monoclinic HfO2 (P21/c), In on Hf's site next to interstitial H, charge +1, spin 1/2, about C1 symmetry, nucleus: In with 6 O at 2.07 to 2.33 Å, part of the defect, 2.51 Å from the atom with the most spin by DD-PBE0 on HSE06 geometries (remark: the isotropic part lacks core polarization) → A_iso(¹¹⁵In) -116 MHz, ¹¹⁵In anisotropic HF coupling A_aniso (A∥ = A_iso + 2A_aniso) 2.29 MHz